Calculated properties

PET-MAD-S 1.6 (machine-learned potential) predicts that a (101) slab of CaGe3 (space group No. 139) (12.6 Å film) has an E_surf of 0.63 J m-2.
optPBE-vdW gives SrMg2PtGe (space group No. 107) a N(E) within ~0.4 eV of EF of 0.450 states/eV per atom.